With hybrid DFT (HSE06), we obtain for an O vacancy with 2 N in place of 2 O beside it near the interface of amorphous Al2O3 on bixbyite In2O3(001) (0.0 Å into the bixbyite In2O3 from interface 1) (remark: one site in one model; a metastable level; involves a charge at which two N have bonded as N2 or its anion; includes a wider rearrangement of the stack; this method missed its lab check) a +6/+5 ionization level above the VBM of bixbyite In2O3 of 1.54 eV and a +5/+4 ionization level above the VBM of bixbyite In2O3 of 0.82 eV.